DFT results

We ran DFT (r2SCAN) on LiSrSb (space group Pnma, no. 62) and found that its density is 4.35 g/cm³, its energy above competing phases is -79 meV/atom and its cohesive energy is 3.11 eV/atom.

We ran DFT (r2SCAN) on CaBi₂Te₄ (space group R3̄m, no. 166) and found that its density is 6.44 g/cm³, its energy above competing phases is 23 meV/atom and its cohesive energy is 2.97 eV/atom.

We ran DFT (r2SCAN) on Ta₄Nb₃W (space group P4/mmm, no. 123) and found that its density is 13.91 g/cm³, its energy above competing phases is 18 meV/atom, its cohesive energy is 7.40 eV/atom and its states at Fermi level is 1.17 per eV per atom.

When Pb₈In₁₅AlO₄₀ (space group Cm, no. 8) is calculated with DFT (r2SCAN), the density is 7.11 g/cm³, the energy above competing phases is 56 meV/atom and the cohesive energy is 4.24 eV/atom.